Crystal & Symmetry & Case & Theory & Remark & Isotropic hyperfine parameter a for ²⁷Al [MHz] & ²⁷Al anisotropic hyperfine constant b (A∥ = a + 2b) [MHz] \\
\hline
wurtzite AlN & P6$_3$mc, no. 186 & hafnium at the aluminum position neighboring zirconium at the aluminum position, charge -1, spin 1/2, about Cs symmetry, nucleus: Al with 4 N at 1.87 to 1.89 Å, 2.82 Å from the atom with the most spin, mean of 2 alike & HSE & the isotropic part lacks core polarization & 0.30 & 2.35 \\
alpha-Al2O3 & R-3c & Pd on Al's site, charge -2, spin 1/2, about C1 symmetry, nucleus: Al with 6 O at 1.82 to 2.07 Å, 2.8 Å from the atom with the most spin & HSE & the isotropic part lacks core polarization & -3.44 & 0.77 \\